When Ti3NbO8 (P6_3mc, No. 186) is calculated with DFT (PBEsol) (remark: doubtful), the density of states within about 0.4 eV of the Fermi energy is 0.311 states/eV per atom.
We ran PET-MAD-S 1.6 (machine-learned potential) on monoclinic HfO2 (-2% uniaxial deformation along [001]) and found that its strain energy per atom is 3.136 meV per atom and its σ_uniaxial (tensile > 0) is -4.087 GPa.
When Pb3BaS2Se2 (R-3m, No. 166) (at the lattice parameters of SrPb3S2Se2) is calculated with DFT (PBEsol), the ⟨dNN⟩ is 2.990 Å and the average distance from the Ba site to its 6 nearest neighbors is 3.156 Å.
When MgSiNSb (P3m1) (-2% uniaxial strain along [0001]) is calculated with RPBE, the volume per atom is 20.4 Å³/atom.
When In5Cu6Ag (P3m1, No. 156) is calculated with DFT (r2SCAN), the formation energy from the elements is 0.21 eV atom⁻¹.
When Hf3S2Se3Te (P3m1) is calculated with TPSS (remark: doubtful: it includes the strain energy of another functional's geometry), the formation energy from the elements is -1.35 eV atom⁻¹.
When Fe4GeSi3 (R3, No. 146) is calculated with DFT (r2SCAN) (remark: doubtful: it includes the strain energy of another functional's geometry), the formation energy from the elements is -0.16 eV atom⁻¹.
When IrRu (Pm-3m, No. 221) is calculated with revPBE, the magnetic moment per atom is 0.69 Bohr magnetons per atom.
We ran DFT (PBE) on Ge2ZrTiO6 (Amm2, No. 38) and found that its density is 4.597 g/cm³, its ⟨dNN⟩ is 1.911 Å, its a is 7.761 Å, its unit-cell edge length b is 5.731 Å, its lattice parameter c is 6.178 Å and its average distance from the Ge site to its 5 nearest neighbors is 2.325 Å.
When AsPS3 (C2/m, No. 12) is calculated with PBE+D3(BJ), the density is 3.450 g/cm³, the ⟨dNN⟩ is 2.283 Å, the a is 13.00 Å, the unit-cell edge length b is 3.466 Å, the lattice parameter c is 8.666 Å and the β angle of the conventional unit cell is 95.00 °.
We ran DFT (PBEsol) on MoWO6 (P4/n, No. 85) (+2% axial strain along [100] at fixed cross-section) and found that its ⟨dNN⟩ is 1.818 Å, its minimum distance from Mo to its nearest neighbors is 1.732 Å and its largest Mo–ligand distance in the first coordination shell is 1.901 Å.
We ran DFT (PBE) on SnSi3O8 (C2, No. 5) and found that its average distance from the Sn site to its 4 nearest neighbors is 1.958 Å.